At the HSE level, Na on Mg's site next to Ti on Mg's site in MgO (space group Fm-3m) (charge 0, spin 1/2, about Cs symmetry, nucleus: Mg with 6 O at 2.08 to 2.13 Å, 2.98 Å from the atom with the most spin, mean of 2 alike) (remark: the isotropic part lacks core polarization) shows an isotropic HFCC of magnesium-25 of -0.45 MHz and an anisotropic ²⁵Mg hyperfine coupling constant b (A∥ = a + 2b) of -0.16 MHz.

At the PBEsol on HSE06 geometries level, a B–Mg defect pair (B_Si–Mg_Si) in 4H-silicon carbide (4H polytype, charge -2, spin 1/2, on the quasi-cubic site of Si and the quasi-cubic site of Si, about C1 symmetry, nucleus: Mg with 4 C at 2.07 to 2.20 Å, part of the defect, 2.2 Å from the atom with the most spin) (remark: the isotropic part lacks core polarization) shows an isotropic HFCC of magnesium-25 of 0.04 MHz and an anisotropic ²⁵Mg hyperfine coupling constant b (A∥ = a + 2b) of -3.02 MHz.